## vanadium disilicide (VSi2) (space group #180), Cu(Si) center
r2SCAN results
remark: not checked against measurements
formation energy relative to the most stable Cu site in the extreme V-rich limit, where a native defect has zero formation energy: 0.00 eV
formation energy relative to the most stable Cu site in the extreme Si-rich limit, where a native defect has zero formation energy: 2.47 eV
defect formation energy relative to the lowest-energy Cu site, with chemical potentials halfway between their extremes: 0.00 eV

## Si2N2O (space group Cmc21), F on O's site next to a vacancy of Si, charge -2, spin 1/2, about C1 symmetry, nucleus: N with 3 Si at 1.72 to 1.76 Å, 2.63 Å from the atom with the most spin
r2SCAN on HSE06 geometries results
remark: in a test radical the isotropic part was over 25% off the all-electron value
¹⁴N isotropic hyperfine coupling constant: 9.72 MHz
dipolar hyperfine coupling T of ¹⁴N (A∥ = A_iso + 2T): 2.99 MHz

## MoO2Cl adsorbed on Mo(111)
detailed balance with unit sticking on RPBE//rev-vdW-DF2 results
remark: the same calculation in rev-vdW-DF2 missed its lab check on binding energies
base-10 logarithm of the desorption rate constant in s⁻¹ at 200 °C: -36.8
base-10 logarithm of the desorption rate constant in s⁻¹ at 300 °C: -27.0
base-10 logarithm of the desorption rate constant in s⁻¹ at 400 °C: -20.2

## dissociative electron attachment to gas-phase In(SiH3) giving In⁻ + SiH3
r2SCAN-D4//ωB97X-D3(BJ) results
remark: not checked against measurements; an atom's spin-orbit lowering may be too small
thermochemical threshold E_th(0 K): 1.47 eV

## dissociation of Ti(CH3CH(CH3)OH)(NH2)* into Ti(NH2)* and CH3CH(CH3)OH* on N/Ti-terminated TiN(100)
harmonic transition-state theory on r2SCAN+rVV10//rev-vdW-DF2 results
remark: the same calculation in rev-vdW-DF2 missed its lab check on barriers; only an estimate, as no saddle converged; a reactant or product has no intact minimum
log10 of the site-normalized backward rate constant in s⁻¹ at unit coverages, 300 °C: 10.2

## CsCl-type CaHg, r2SCAN-relaxed structure
PBEsol + Boltzmann transport with a constant mean free path results
remark: the same calculation in r2SCAN missed its lab check; the mean Hall coefficient's sign depends on the scattering that is assumed
effective carrier density derived from the magnitude of the averaged Hall coefficient at 295 K: 14.0 ×10²² cm⁻³
295 K Hall mobility per nm of MFP: 0.416 cm2/V·s

## amorphous InGaZnO4 (cooled at 270 K/ps), O atom (bonded to 1 In, 1 Ga and 2 Zn; 3.61 Å from the defect) at an O vacancy holding two H (charge +2; as one H on metal and a hydroxyl; the missing O was bonded to 1 In, 1 Ga and 2 Zn; nearest metals Ga at 1.8 Å, In at 2.1 Å, Zn at 2.4 Å, Zn at 2.5 Å and In at 3.5 Å)
LAK on r2SCAN geometries results
remark: such values missed their lab check; a learned potential made the glass
nuclear quadrupole coupling constant C_Q of ¹⁷O: 2.38 MHz

## amorphous indium gallium zinc oxide with an atomic ratio of In:Ga:Zn = 3:1:1, interstitial H (charge 0; as H on metal; nearest metals Zn at 1.7 Å, Zn at 2.0 Å, In at 2.9 Å, In at 3.0 Å and In at 3.2 Å)
r2SCAN results
remark: not checked against measurements; a learned potential made the glass; the structure isn't a minimum in HSE06; this form is never the stable one in HSE06
square root of the second central moment of the full EPR spectrum due to In, Ga and H hyperfine interactions: 19.4 mT
square root of the second central moment of the full EPR spectrum due to In, Ga and H hyperfine interactions without the nucleus contributing most: 10.0 mT
unpaired-spin participation ratio relative to the cell size (about 170 atoms): 0.036